DFT results

## RhPt (R-3m)
PET-OMat-S (machine-learned potential) results
cell volume per atom: 15 Å³ per atom